Simulation summary

According to RPBE//r2SCAN+rVV10, the reaction Cl(g) → Cl(surface) on Cl/Cu(111) with 18.2 Cl atoms nm⁻² adsorbed on the originally clean surface (0.66 nm² cell) (remark: r2SCAN+rVV10 missed its lab check; a rebuilt layer, which a real surface needn't reach; r2SCAN+rVV10's magnetism here may be an artefact) has a mean ΔE_rxn from zero up to this coverage of -2.21 eV.

At the RPBE//r2SCAN+rVV10 level, the reaction O(surface) + 1/2 S2(g) → S(surface) + 1/2 O2(g) on initially bare anatase TiO2(101), after replacing 3.4 O per nm² by S (1.16 nm² cell) (remark: not checked against measurements) shows a mean ΔE_rxn from zero up to this coverage of 1.98 eV.

At the HSE06//r2SCAN+rVV10 level, the reaction 1/2 F2(g) → F(surface) on clean C(100)-(2×1) surface of diamond, with symmetric dimers, after uptake of 7.9 F atoms/nm² (1.01 nm² cell) (remark: r2SCAN+rVV10 missed its lab check on metals; r2SCAN+rVV10's magnetism here may be an artefact) shows a mean ΔE_rxn from zero up to this coverage of -3.92 eV and an average ΔE of reaction over the coverage range from 4.0 per nm² to the present coverage of -3.91 eV.

At the RPBE//r2SCAN+rVV10 level, the reaction NH2(surface) + 1/2 Br2(g) → Br(surface) + 1/2 N2(g) + H2(g) on AlN(0001) having three Al–NH2 and one Al–NH3 per four top-layer Al atoms, with 3.0 Al–NH2 per nm² then converted to Al–Br (1.00 nm² cell) (remark: not checked against measurements; a rebuilt layer, which a real surface needn't reach; the polar slab has an unscreened field) shows a mean ΔE_rxn from zero up to this coverage of -0.64 eV.